Simulation summary

HISS gives a neutral Ga vacancy in Sc8AgGa2 in C2/m (33-atom cell) a density of states N(E) averaged over approximately E$_F$ ± 0.4 eV of 0.704 states/eV per atom.

hybrid DFT (HSE06) gives iridium-site ruthenium in IrNi$_2$Ge in P4/mmm, No. 123 (1 in 8) a density of states N(E) averaged over approximately E$_F$ ± 0.4 eV of 0.479 states/eV per atom.